DFT results

| Crystal | Symmetry | System | Functional | Remark | Result | expt. |
|---|---|---|---|---|---|---|
| ilmenite TiCoO₃ | - | (0001) face, film 4.7 angstroms in thickness | SevenNet-0 (machine-learned potential) | - | surface energy σ 0.60 J m⁻² | - |
| NbTaC₂ | P3m1 | Pb-on-Ta substitution, 1 of 9 replaced | DFT (r2SCAN) | - | D(E) averaged from about 0.4 eV below to about 0.4 eV above E_F 0.535 states/eV per atom | - |
| φ-In₂Ag | - | neutral N interstitial defect, 24-atom cell, Ag-rich growth conditions | DFT (PBE) | - | defect formation enthalpy ΔH_f 1.69 eV | - |
| Ni₂Y₂Ge | Immm | (100) face, film 4.1 angstroms in thickness | DFT (PBEsol) | - | WF 3.37 eV | - |
| ZrHf₃Sn₂Ba₂O₁₂ | Cm | - | DFT (PBEsol) | doubtful | directionally averaged hole effective mass (harmonic mean) 2.304 m₀ | - |
| Al₄CuRu | P4/mmm | neutral Al vacancy, 24-atom cell, chemical potentials of the pure elements | DFT (r2SCAN) | - | defect formation enthalpy ΔH_f 1.60 eV | - |
| Nb₂O₅ | Cmmm | - | DFT (r2SCAN) | - | heat of formation -2.86 eV per atom | Nb2O5 (high-temperature form, P2/m): formation enthalpy -454 kcal/mol (298 K) |
| 3R-MoSe₂ | - | isolated sheet, 1-layer-thick film | PBE+D3(BJ) | - | avg. NN distance r_NN 2.529 Å; vertical height h between the lowest and highest atoms 3.352 Å; a-axis lattice constant 3.280 Å | - |
| Pt₄Se₃S₃Te₂ | - | isolated sheet | PET-MAD-S 1.6+D3(BJ) (machine-learned potential) | - | heat of formation -0.38 eV per atom | - |
| TaSnTe4 | P2/m | - | DFT (LDA) | - | D(E) averaged from about 0.2 eV below to about 0.2 eV above E_F 0.483 states/eV per atom | - |
| SnGe₅ | Imm2 | As-on-Ge substitution (next to 2 Ge and 2 Sn), 20% As doping, in-plane biaxial strain of +1.6%, (100) orientation (pseudocubic {110}) | DFT (PBEsol) | - | a-axis lattice constant 4.098 Å; lattice constant b 12.55 Å; unit cell dimension c 5.927 Å; average distance from the dopant site to its 4 nearest neighbors 2.608 Å; ΔV/V (per-atom volumes) 0.374 % | - |
| Zn₅MgO₆ | R3 | - | PBEsol+D3 | - | calculated max. energy gap near E_F 1.080 eV; calculated HOMO-LUMO gap 1.080 eV | - |
| Nb₂Se₃ | P2₁/m | (010) face, film 3.4 angstroms in thickness | DFT (PBE) | - | WF 4.64 eV | - |
| MoTaS₄ | P6̄m2 | I-on-S substitution (next to 3 Mo), 1 of 36 replaced | DFT (r2SCAN) | - | D(E) averaged from about 0.4 eV below to about 0.4 eV above E_F 0.277 states/eV per atom | - |
| In2SeS | - | Te substituting for Se in a sheet, 1 in 9 | DFT (PBE) | - | ΔE_sub 0.50 eV | - |
| WSSe | C2/m | isolated sheet, 1-layer-thick film | rev-vdW-DF2 | - | heat of formation -0.70 eV per atom | - |
| KNaTaNbO6 | Pmmm | - | optB86b-vdW | - | conduction-band effective mass 0.41 m₀ | - |
| HfSiN₂O | Cm | - | DFT (PBE) | - | directionally averaged hole effective mass (harmonic mean) 1.443 m₀ | - |
| TiWO₄ | I4̄m2 | (100) face, film 3.9 angstroms in thickness | DFT (PBEsol) | - | WF 4.07 eV | - |
| zincblende GaP | F4̄3m | neutral O interstitial defect, 32-atom cell, Ga-rich growth conditions | SevenNet-l3i5 (machine-learned potential) | - | defect formation enthalpy ΔH_f -1.09 eV | - |
| HfZr2N3 | Immm | - | DFT (LDA) | doubtful: it includes the strain energy of another functional's geometry | enthalpy of mixing ΔH_mix from the Fm3̄m end members HfN and ZrN -3.771 meV atom⁻¹ | - |
| NiPtGeSi | P4mm | - | DFT (PBE) | - | K_0 148 GPa | - |
| ZrO₂ | C2/m | (100) face, film 19.0 angstroms in thickness | DFT (LDA) | doubtful: it includes the strain energy of another functional's geometry | surface energy σ 1.08 J m⁻² | ZrO2 (monoclinic, P21/c): mean surface energy 1.9 J/m² (surface enthalpy, derived from calorimetric data) |
| Pt₂HfCa | Amm2 | (010) face, film 6.8 angstroms in thickness | PET-OMAD-S (machine-learned potential) | - | surface energy σ 1.29 J m⁻² | - |
| CuAl2-type CrSb₂ | - | (101) face, film 6.5 angstroms in thickness | DFT (r2SCAN) | doubtful: it includes the strain energy of another functional's geometry | surface energy σ 0.42 J m⁻² | - |
| Bi₂O₂Se | I4/mmm | (101) face, film 3.7 angstroms in thickness | optB88-vdW | - | IP 5.16 eV | Bi2O2Se (I4/mmm): ionisation energy 5.1 eV (n-type, valence band level) |
| InAlGa₁₀P₁₀As₂ | P1 | Se-on-P substitution (site 9 of 10), 1 of 10 replaced | DFT (PBE) | doubtful: it includes the strain energy of another functional's geometry | ΔE_sub 0.52 eV | - |
| fcc Au | - | neutral single vacancy, 27-atom cell, chemical potentials of the pure elements | rVV10 | doubtful: it includes the strain energy of another functional's geometry | defect formation enthalpy ΔH_f 0.05 eV | Au (fcc, Fm-3m): vacancy formation energy 0.94 eV (dilatometry and X-ray lattice expansion) |
| Co2NiSi6 | P-3m1 | (11-20) surface, 7.5 Å film | PET-OMat-S (machine-learned potential) | - | surface energy σ 1.53 J m⁻² | - |
| Ca₂NI | R3̄m | neutral Ca vacancy, supercell size: 28 atoms | HSE06@PBE | - | calculated max. energy gap near E_F 2.452 eV; calculated HOMO-LUMO gap 0.519 eV; M_tot per cell 1.991 μ_B; largest local spin magnetic moment μ_spin 0.181 μ_B | - |
| WTi₂Si₃Ge₃ | C2 | - | DFT (r2SCAN) | - | heat of formation -0.32 eV per atom | - |
| Pb₅S₄Se | R3̄m | (112̄0) face, film 4.2 angstroms in thickness | DFT (PBEsol) | - | EA 3.13 eV | - |